Simulation summary

Calculations on CaAg2Ge2 (space group I4/mmm) (-1% uniaxial strain along [110]) with DFT (LDA) yield a DOS within ~0.2 eV of E_F of 0.302 states/eV per atom.
Calculations on rhombohedral S2W (+3% shear strain between [1-100] and [11-20]) with DD-PBE0 yield a calculated VBM–CBM gap of 1.42 eV. Experiment gives unstrained S2W (3R, R3m) an optical gap of 2.07 eV.
Calculations on KNaRbSe4Ta (space group #82) with AM05 yield an E_f of -1.10 eV/atom.
Calculations on S2Se4Sn2Ti (space group #164) (-1.5% biaxial strain in the (0001) plane) with MACE-MPA-0+D3(BJ) (machine-learned potential) yield a lowest optical-branch frequency at the BZ center (negative for an imaginary mode) of 19.33 cm-1.
Calculations on Ca2RhCuGa (space group Imm2) with DFT-HSE06 yield an E_f of -0.51 eV/atom.
Calculations on Ga2S3 (space group #109) with DFT-r2SCAN yield an E_f of -0.82 eV/atom. Measurements on Ga2S3 (Cc) find a formation enthalpy of -122.8 kcal/mol (298 K).
Calculations on HfOZr2 (space group #65) (on the lattice of HfTi2O) with LAK yield a DOS within ~0.2 eV of E_F of 0.317 states/eV per atom and an average Fermi velocity of 6.002 10⁵ m/s.
With DFT-PBEsol, we obtain for Cl2HRb (space group #140) a modulus of rigidity (Hill average) of 7.21 GPa, an aggregate Young's modulus Y (VRH) of 18.52 GPa, a single-crystal elastic constant C11 of 24.99 GPa, a single-crystal elastic constant C12 of 13.31 GPa, a single-crystal elastic constant C13 of 8.60 GPa and a single-crystal elastic constant C33 of 20.03 GPa.
With DFT-r2SCAN, we obtain for Al2Ga4PSb5 (space group #156) a lowest optical-branch frequency at the BZ center (negative for an imaginary mode) of 31.65 cm-1.
With BEEF-vdW, we obtain for InOSr3 (space group #221) an E_f of -1.34 eV/atom.
Calculations on ordered Cs1.5Rb0.5AuSb (space group #6) with MACE-MPA-0 (machine-learned potential) yield a bulk elastic modulus of 14 GPa.
With optB86b-vdW, we obtain for Mg2HgZn2O5 (space group R3m) (at 3 GPa) (remark: doubtful: the gap is so narrow that the bands may be crossed or inverted) a calculated smallest valence-to-conduction band gap at the same k-point of 0.062 eV.